First-principles data

* RhAsS (P2_13): DD-r2SCANH theoretical Eg 1.75 eV; vs measured: RhAsS (phase not stated): band gap = 1.2 eV
* Ag2CdGeTe2Se2 (C2), +1.5% biaxial strain parallel to (100): DFT (LDA) (remark: doubtful: the gap is so narrow that the bands may be crossed or inverted) theoretical Eg 0.02 eV
* Rh2PdGa (I4/mmm): DFT-HSE06 theoretical Eg 0.00 eV
* NaInSnF6 (P312): MS-B86bl theoretical Eg 3.61 eV
* MgPb4Te2S2Se (C2/m): DFT-r2SCAN theoretical Eg 0.83 eV
* Ca2LaC2 (R-3m), constrained to the Ca2LaN2 lattice: r2SCAN+D3(BJ) theoretical Eg 0.00 eV
* HfTa2Nb2 (C2/m): DFT (LDA) theoretical Eg 0.00 eV
* Cu2SiS3 (Cmc2_1), +0.75% biaxial strain parallel to (010): DFT-HSE06 theoretical Eg 2.38 eV; vs measured: unstrained Cu2SiS3 (phase not stated): band gap = 2.56 eV
* Fe3S4 (Fd-3m): HSE12 (remark: doubtful) theoretical Eg 0.00 eV
* AuAgCl6 (R-3), -0.5% biaxial strain parallel to (0001): DD-PBE0 (remark: doubtful: the step to a band edge, which was taken from another method's bands, may not hold here) theoretical Eg 1.31 eV
* LaScIn2N4 (C2/m), on the lattice of YScIn2N4: DD-r2SCANH theoretical Eg 2.73 eV
* SrAgTeCl (P4/nmm): DFT-r2SCAN theoretical Eg 1.97 eV